DFT results

At the HSE06 on r²SCAN geometries level, an O atom (bonded to 1 In, 1 Ga and 2 Zn; 3.18 Å from the defect) at an O vacancy holding two H (charge +2; as one H on metal and a hydroxyl; the missing O was bonded to 2 In and 2 Zn; nearest metals Zn at 1.7 Å, Zn at 1.9 Å, In at 2.9 Å, In at 3.4 Å and Ga at 3.5 Å) in InGaZnO₄ (amorphous, quench rate = 270 K/ps) (remark: such values missed their lab check; a learned potential made the glass; includes a lasting rearrangement of the glass) shows a ¹⁷O quadrupole coupling constant (C_Q) of 2.31 MHz.